compound & symmetry & system & functional & result \\
\hline
HgTe & F-43m & +2% uniaxial strain along [111], other dimensions held & DFT-PBEsol & elastic strain energy 2.928 meV/atom; uniaxial stress (+ tensile, − compressive) 1.356 GPa \\
Ca3 N2 & P3̄m1 & -2.4% equibiaxial strain in (101̄0) & SOGGA & elastic strain energy 2.860 meV/atom; ⟨σ_∥⟩ (tension positive) -1.016 GPa \\
As1 Cd1 Sb1 Sr2 & Cmc2₁ & +1% equibiaxial strain in (010) & DFT-PBEsol & elastic strain energy 1.509 meV/atom; ⟨σ_∥⟩ (tension positive) 0.789 GPa \\
Al1 O3 Sc1 & P2₁/m & +3% equibiaxial strain in (100) & r2SCAN+D3(BJ)-ATM & elastic strain energy 16.46 meV/atom; ⟨σ_∥⟩ (tension positive) 7.360 GPa \\
At3 Cs1 Rb2 & P3̄m1 & under biaxial strain of +1% in the (0001) plane, other dimensions fixed & DFT (LDA) & elastic strain energy 0.856 meV/atom; ⟨σ_∥⟩ (tension positive) 0.264 GPa \\
open-framework Si (Si24) & Cmcm & +1.6% uniaxial strain along [010] & DFT-PBEsol & elastic strain energy 2.970 meV/atom; uniaxial stress (+ tensile, − compressive) 2.788 GPa \\
F2 Fe1 O2 Sr2 & I4/mmm & uniaxially strained by -2.4% along [110] & PET-OMat-S (machine-learned potential) & elastic strain energy 4.704 meV/atom; uniaxial stress (+ tensile, − compressive) -4.092 GPa \\
CsWBr6 & R-3m & +3% biaxial strain in the (0001) plane & SevenNet-l3i5 (machine-learned potential) & elastic strain energy 1.446 meV/atom; ⟨σ_∥⟩ (tension positive) 0.174 GPa \\